DFT results

triclinic Cr2 Cu1 Fe1 O7 in P1, triclinic
functional: r2SCAN
exchange stiffness A: 3.8 pJ/m